First-principles data

1. α-cristobalite SiO2(101) with 4.9 single silanols per nm², band of the Si-O stretch of OH bonded to Si (mixed with the motion of the slab's own bonds; bend of OH bonded to Si; the higher in wavenumber of 2 such; 5 modes per cell) at the reacting site after the step O-H* + HfCp2Cl2 → O-Hf(C5H5)2Cl* + HCl, 1.6 nm² cell: r2SCAN+rVV10 (remark: such values missed their lab check in r2SCAN+rVV10; the product may have lower forms) min. harmonic freq. in the band 943 1/cm, maximum harmonic wavenumber among the band's modes 976 1/cm, harmonic wavenumber ν̃ probed by a surface-normal electric field 956 1/cm, band position (harmonic, electric vector parallel to the surface) 963 1/cm